Calculated properties

| Formula | Space group | Case | Method | Remark | Result |
|---|---|---|---|---|---|
| N in place of one Ti atom 2.2 Å below the TiN(100) surface | - | N relaxes off the site | RPBE on rescaled rev-vdW-DF2 geometries | the same calculation in rev-vdW-DF2 missed its lab check on pure metals; reference state: run without spin, though it may be magnetic | segregation energy (from the like site 4.2 Å deep, negative if this site is favored) -2.50 eV |
| Ta–Au pair (neutral atoms, isolated) | - | lowest electronic state found, relative to the separate atoms | scalar-relativistic LDA | not checked against measurements | interaction energy (1 Å apart) 300.7 eV |
| gaseous AlH3(C2H4) | - | name: (ethylene)trihydridoaluminium | CCSD(T)//ωB97X-D3(BJ) | not checked against measurements | vertical ionization energy 10.60 eV; adiabatic ionization energy (the cation is rearranged) 7.77 eV; adiabatic electron affinity 0.71 eV; anion vertical detachment energy 1.96 eV |
| gas-phase ligand-exchange reaction ZrCl₄ + SiH(CH₃)₃ → ZrHCl₃ + SiCl(CH₃)₃ | - | - | r2SCAN-D4//ωB97X-D3(BJ) | not checked against measurements | reaction enthalpy at 298 K 90.6 kJ/mol |
| (111) surface of iridium with 25% of its fcc hollows occupied by oxygen in a 2×2 superstructure | - | C atom (bonded to H, 2 C and Mg, and to Ir of the surface) of intact adsorbed MgCp2, coverage 0.98 per nm² | r2SCAN on r2SCAN+rVV10 geometries | partly dissociated, with a bond stretched by over 18% | Bader charge of C (ground state) -0.25 e; Bader charge of C (with the core hole, counting its charge) -1.20 e; adsorbate's gain of Bader electrons with the core hole (which overstates the charge transfer) 0.67 |
| BuOH adsorbed on amorphous SiO2 with 4.1 OH per nm² | - | coverage 0.69 per nm², intact | rev-vdW-DF2//r2SCAN+rVV10 | the same calculation in r2SCAN+rVV10 missed its lab check; one small patch, and a learned potential made the glass; the surface is metastable, as it has a lower form | adsorption energy (negative if bound) -1.15 eV |
| •Si≡O_3 centre near the Si(001)/SiO₂ interface (model 4) | - | 3.8 Å into the amorphous SiO2 from interface 1 | HSE | one site in one model; this method missed its lab check | isotropic Si-29 hyperfine coupling of the atom with the most spin (charge state 0) -1264.3 MHz |
| elementary step Ni(CO)₄* → Ni(CO)₃* + CO* over the Al/Ni termination of NiAl(110) after deposition of 12.8 Al atoms per nm² | - | 0.94 nm² cell | r2SCAN+rVV10//rev-vdW-DF2 | the same calculation in rev-vdW-DF2 missed its lab check on clean surfaces' barriers; the saddle has no imaginary mode on a rigid slab; the surface itself rearranges | energy of the transition state relative to the gas-phase reactant -0.16 eV |
| polar orthorhombic (Pca21) Hf0.75Zr0.25O2 with Al on 12.5% of the cation sites and compensating vacancies on 3.12% of the O sites | - | stress-free, one quasi-random Hf21Zr7Al4O62 cell | r2SCAN+rVV10 | - | mean Bader charge of Al 2.59 e; mean Bader charge of Hf 2.72 e; mean Bader charge of Zr 2.69 e; mean Bader charge of O -1.39 e |
| amorphous Ga-Zn oxide (Ga:Zn = 5:1) | - | O atom (bonded to 3 Ga at 1.83 to 1.92 Å), defect-free, quenched sample 2 | HSE06 on r2SCAN geometries | such values missed their lab check; a learned potential made the glass | quadrupole coupling C_Q of ¹⁷O 6.35 MHz |
| gas-phase ion-pair formation e⁻ + SiCl2(NMe2) → SiCl2⁻ + NMe2⁺ + e⁻ | - | - | ωB97M-V//ωB97X-D3(BJ) | not checked against measurements; a ground state's spin is unsure; the ion is taken intact, though it has a lower isomer | thermochemical threshold energy at 0 K 9.86 eV |
| interstitial H in amorphous In-Ga oxide (In:Ga = 1:2) | - | mean over sites | HISS | a learned potential made the glass; leaves out levels buried in the valence band, so may be too shallow | filled Kohn-Sham level of H relative to the conduction band minimum (charge -1) -3.28 eV |
| hexagonal Ti₂AlC | P6₃/mmc | glide on (011̄0) with slip vector 1/3[21̄1̄0], between atomic planes 0.88 Å apart | RPBE on r2SCAN geometries | not checked against measurements | unstable stacking fault energy (relaxed only along the normal) 2582 mJ/m² |
| gas-phase ligand-exchange reaction GaF₃ + SiH₂Cl₂ → GaClF₂ + SiH₂ClF | - | - | CCSD(T)//ωB97X-D3(BJ) | not checked against measurements | reaction enthalpy at 298 K -81.2 kJ/mol |
| gas-phase reaction BiH2(NHtBu) → BiH2 + NHtBu | - | - | ωB97M(2)//PBE0-D3(BJ) | not checked against measurements | bond dissociation enthalpy at 298 K 197.1 kJ/mol |
| aqueous-phase Si–N bond breaking by H₃PO₄ in silicon nitride modeled by the Si(NH₂)₃-NH₂ cluster | - | 3 further explicit waters, etchant at 1 mol/L, associative path | PBE0-D3(BJ)/SMD//B3LYP-D4 | this method missed its lab check | Gibbs energy of the reactant complex relative to the separated reactants (25 °C) -28.3 kJ/mol; Gibbs energy of the first transition state relative to the separated reactants (Si-O forms and H transfer, 25 °C) -4.7 kJ/mol; Gibbs energy of the first intermediate relative to the separated reactants (adduct, 25 °C) -90.5 kJ/mol; Gibbs energy of the second intermediate relative to the separated reactants (adduct, 25 °C) -90.2 kJ/mol; Gibbs energy of the second transition state relative to the separated reactants (2 H transfers, 25 °C) -66.1 kJ/mol; Gibbs energy of the third intermediate relative to the separated reactants (adduct, 25 °C) -73.6 kJ/mol |